formula & system & method & remark & result \\
\hline
bare HfO$_{2}$($\bar{1}$11) in the monoclinic phase & reaction ZrCl4 → ZrCl3* + Cl* (dissociative adsorption), 1.31 nm² cell & transition-state theory on r2SCAN+rVV10 & this method missed its lab check on barriers & log10 of the rate coefficient in s⁻¹ for crossing the barrier out of the adsorbed state at 100 °C 6.5; log10 of the rate coefficient in s⁻¹ for crossing the barrier out of the adsorbed state at 200 °C 7.8; log10 of the rate coefficient in s⁻¹ for crossing the barrier out of the adsorbed state at 300 °C 8.7; log10 of the rate coefficient in s⁻¹ for crossing the barrier out of the adsorbed state at 400 °C 9.3 \\
zinc-blende Ge$_{0.5}$Si$_{0.5}$ & Cu interstitial (Cu$_\text{i}$) & DD-RSH-CAM & a lower state may be missing; a less sure level; may be too deep; less sure for a partly filled d or f shell; this method missed its lab check & trap level E$_{t}$ − E$_{v}$ (0/+) 0.88 eV; trap depth E$_{c}$ − E$_{t}$ (0/+) 0.12 eV \\